DFT results

[PBEsol] zirconium digermanide (space group Cmcm, No. 63): ω_log = 19.5 meV, twice the first moment of the Eliashberg function α²F(ω) = 142 meV²